Calculated properties

Ge₄SeS₃ (space group P1̄, #2), antimony substituting for selenium (Sb_Se), alloy with an ordered atomic arrangement by r²SCAN+rVV10 (remark: this charge state isn't settled) -> Bader charge of the Sb atom in charge state +1 0.20 e